DFT results

compound, method, remark, log10 of an upper limit on the reaction probability per collision at 100 °C in the high-pressure limit, log10 of an upper limit on the reaction probability per collision at 200 °C in the high-pressure limit, log10 of an upper limit on the reaction probability per collision at 300 °C in the high-pressure limit, log10 of an upper limit on the reaction probability per collision at 400 °C in the high-pressure limit
the gas-phase protolysis InCl3 + CH3CH2OH → In(CH3CH2O)Cl2 + HCl, collision-limit rate theory on ωB97M-V//ωB97X-D3(BJ), "this method missed its lab check on rates; no saddle was found, and the real rate may be far lower", -11.2, -9.0, -7.6, -6.6
the gas-phase ligand exchange Hf(C2H5)F3 + Zn(C2H5)2 → Hf(C2H5)2F2 + Zn(C2H5)F, collision-limit rate theory on ωB97M-V//ωB97X-D3(BJ), "not checked against measurements; no saddle was found, and the real rate may be far lower", -15.7, -12.4, -10.3, -8.7
the gas-phase ligand exchange TiHCl3 + BH3 → TiH2Cl2 + BH2Cl, collision-limit rate theory on ωB97M-V//ωB97X-D3(BJ), "not checked against measurements; no saddle was found, and the real rate may be far lower; the pair may be trapped as a complex", -11.7, -9.0, -7.3, -6.0
bimolecular gas-phase exchange TiH2Br2 + AlH3 → TiH3Br + AlH2Br, collision-limit rate theory on ωB97M-V//ωB97X-D3(BJ), "not checked against measurements; no saddle was found, and the real rate may be far lower; the pair may lose H2 instead; one step's saddle wasn't found in DFT; the pair may be trapped as a complex", -5.1, -3.9, -3.1, -2.5